First-principles data

Calculations on Au4Li12SO11 in Amm2 (+1.5% uniaxial strain along [010]) with PBE0@PBE yield a theoretical minimum direct energy gap of 3.655 eV.
Calculations on wurtzite CdS with HSE06@PBE yield a theoretical minimum direct energy gap of 2.082 eV. When it is measured, the band gap is 2.4 eV (greenockite).
Calculations on SnMgO2 in P4mm with rSCAN yield a theoretical minimum direct energy gap of 2.447 eV.
With GLLB-SC, we obtain for Ga2B3N3As2 in Cm a theoretical minimum direct energy gap of 1.227 eV.
With HSEsol, we obtain for ordered Ga0.75Al0.25As in P3m1 a theoretical minimum direct energy gap of 1.372 eV. Measurements on Ga0.75Al0.25As (alloy, F-43m) find a band gap of 1.81 eV (film, 300 K, direct, reflectivity).
With DFT (PBE), we obtain for Ti2HfBa3O9 in P4mm a theoretical minimum direct energy gap of 2.090 eV.
With GW (G0W0@PBE), we obtain for Ni2In-type Rb2S a theoretical minimum direct energy gap of 3.639 eV.
With DFT-LDA, we obtain for pyrochlore-type Zr2La2O7 a theoretical minimum direct energy gap of 3.850 eV.